Compound; Symmetry; Theory; Remark; E_form [eV atom⁻¹]
HfCu3S4; P-43m; PBEsol+SOC; doubtful: it includes the strain energy of another functional's geometry; -0.6
Mn2Fe2In3Ga; Fmmm; DFT-PBEsol; not the ground state; 0.2
gold cyanide; P6mm; MS-PBEl; doubtful: it includes the strain energy of another functional's geometry; 0.4
Sc4OSe3; Cmmm; r2SCAN+D3(BJ); -; -2.1
Cs3La3Te2S4; P1; r2SCAN+D3(BJ)-ATM; doubtful: it includes the strain energy of another functional's geometry; -2.0
ZrTiSi; P4/nmm; mBEEF; doubtful: it includes the strain energy of another functional's geometry; -0.8
ordered In0.6Al0.4P0.4As0.6; Imm2; DFT-HSE06; -; -0.5
ordered Mg0.25Hg0.25Zn0.5Te; I-4; DFT-HSE06; -; -0.6